First-principles data

At the DFT-PBEsol level, CoLa₂Sn (space group R3m) (biaxially strained by +1.6% in the (112̄0) plane, cell otherwise fixed) (remark: without LO-TO splitting) shows a highest-frequency Γ mode without LO–TO splitting of 184 1/cm. According to rSCAN, N₂W₃ (space group R3̄c) has a density of states within about 0.2 eV of the Fermi energy of 0.458 states/eV per atom. According to r²SCANh, Al₂N₃Sc (space group Immm) has a calculated band gap E_g of 2.56 eV. At the MS-B86bl level, NaYW2O8 (space group I-4) shows a directionally averaged hole effective mass (harmonic mean) of 2.351 mₑ. At the rev-vdW-DF2 level, PdTe2 (space group P-3m1) shows a calculated band gap E_g of 0.00 eV. When it is measured, the band gap is 0 eV (C6, a metal, no gap). According to HISS, Cd₂MgO₅Zn₂ (space group R3m) (under biaxial strain of +1% in the (101̄0) plane) has an atomic volume of 13.4 Å³/atom. According to EAM (force field), Al₈CuTiW₂ (space group P312) (remark: doubtful: it relaxed to a cell whose proportions differ from the given one's by over 8%) has an atomic volume of 16.6 Å³/atom. At the DFT-HSE06 level, Cs2Mg2SbBi (space group P4mm) shows an atomic volume of 37.8 Å³/atom. According to vdW-DF3-opt1, AuBa₂Sb (space group P4/mmm) has a density of states within about 0.2 eV of the Fermi energy of 0.342 states/eV per atom, a mean Fermi velocity ⟨v_F⟩ of 4.965 10⁵ m/s and a relative energy vs. the Fm3̄m polymorph of 87.78 meV per atom. At the SevenNet-0+D3(BJ) (machine-learned potential) level, S₅SeSnZr₂ (space group P3m1) shows a c44 of 13.14 GPa and a VRH Poisson's ratio of 0.279. At the SCAN level, Al₆CuRu (space group Fm3̄m) (remark: doubtful) shows a density of states within about 0.2 eV of the Fermi energy of 0.373 states/eV per atom. According to MACE-MPA-0 (machine-learned potential), Al₂GaIn₂P₃Sb₂ (space group Cm) has a ΔE_f of -0.29 eV per atom.